Calculated properties

Mg9In2Ga (P4/mmm) by r²SCAN → bulk modulus 46 GPa